DFT (PBEsol) predicts that monoclinic TaMnPb₂Si₂ in C2/m, #12 has a magnetic moment per atom of 0.56 Bohr magnetons per atom.
DFT (PBEsol) predicts that Fe2CoNi in P4/mmm has a magnetic moment per atom of 1.93 Bohr magnetons per atom.